DFT results

Compound  Space group  System  Functional  Remark  Electron band mass [mₑ]
WMoS3Se  -  sheet, -0.8% uniaxial strain in its plane, at right angles to a shortest lattice vector  PBEsol  doubtful  0.73
In$_3$AlGa$_2$N$_6$  #157  -  LDA  -  0.09
Cu2CaSnSe4  I-42m  -  PBE+D3(BJ)  -  0.08
Ge2STe  Pm  -  PBE  -  0.24
LiCaP  #189  -  LDA  -  0.35
Cd$_4$P$_6$ICl  #5  +0.8% (010) biaxial strain  r2SCAN  -  0.33
InScO$_3$  #8  -  mBJ  -  0.54
ZrGeSiN4  Cm  -  r2SCAN  -  0.21
ScAlNb$_2$O$_8$  #8  fixed LuAlNb$_2$O$_8$ cell  PBE  -  1.26
In4TeSeS2  R3m  +3.38% shear strain between [1-100] and [0001]  PBE+D3(BJ)  doubtful: the gap is so narrow that the bands may be inverted  0.09
α-cristobalite-like CO2  P41212  -  PBEsol+D3  -  1.21
antimony sulfide iodide  #62  -  PBE+D3(BJ)  -  0.33
Ag$_2$TaNbO$_6$  #146  -  PBEsol  -  0.59
Y$_2$GeSiO$_7$  #8  -  RPBE  -  0.50
Sc$_3$AlO$_6$  #8  -0.8% strain applied along the [010] axis  PBE  -  1.62
ordered Ge$_{1.5}$Si$_{1.5}$N$_4$  #5  fixed Zr$_3$Si$_3$N$_8$ cell  r2SCAN  -  0.25